Within HSE06, Ca₂AsH in P4/nmm (using the Ca₂SbH cell parameters) is found to have a calculated Eg^dir of 2.390 eV, a Voigt–Reuss–Hill shear modulus of 17.83 GPa, a Young's modulus (Voigt–Reuss–Hill average) of 44.12 GPa, an elastic constant C11 of 41.72 GPa, an elastic constant C12 of 31.12 GPa and an elastic constant C13 of 8.85 GPa.